Al5Ga3P7Sb (space group No. 8) | PBE+D3(BJ) | average electron effective mass: 0.37 m_0
CSn, atomically thin sheet | hybrid DFT (HSE06) | EA: 2.94 eV
Sr3CdIrO6 (space group R-3c), Ga substituting for Ir, 1 in 4 | DFT (r2SCAN) | net magnetic moment of the simulation cell (spin only): 3.999 μ_B | maximum site-projected spin moment: 0.581 μ_B
AsB (space group No. 194) | rev-vdW-DF2 | a: 3.389 Å | c: 7.306 Å